Calculated properties

## InGaAlTe3 (No. 8)
rev-vdW-DF2 results
computed VBM–CBM gap: 1.0 eV

## Y2Ag (No. 189), at 2 GPa
GGA-PBEsol results
density of electronic states g(E) within roughly 0.2 eV on either side of the Fermi level: 0.774 states/eV per atom